First-principles data

- LiScS2 (R-3m), ion: Li, by: vacancy, directions: 1: r²SCAN (on a learned potential's structures, which DFT didn't relax again where its forces were small, with any size correction from that potential's own relaxations) migration energy for vacancy-mediated Li diffusion along the most favorable pathway 0.60 eV